1. Ir(CH3C(O)CHC(CH2)O)(C2H4)2 adsorbed on Ir(100): rev-vdW-DF2 (remark: this method missed its lab check; a bond is so stretched that an adsorbate may be little more than its pieces) E$_{f}$ (vs. Ir(s), CH$_{4}$(g), H$_{2}$O(g), H$_{2}$(g)) 6.71 eV